bare, unpassivated (110) RuAl, surface Ru atom (bonded to 6 Al and 4 Ru, and to Br of the adsorbate; 0.1 Å above the adsorbate-free surface's top heavy atom; one of 4 alike) beside intact adsorbed TiBr4, adsorption density 1.00 nm⁻² by r2SCAN ΔSCF on r2SCAN+rVV10 geometries (remark: its lab check passed, but had no case like this; partly dissociated, with a bond stretched by over 18%; at best metastable, as a reacted form is lower) -> Ru 3d5/2 binding energy shift relative to the substrate peak -0.04 eV, initial-state contribution to the Ru 3d5/2 core-level shift relative to the substrate peak 0.09 eV, relaxation contribution to the Ru 3d5/2 chemical shift with respect to the substrate peak -0.13 eV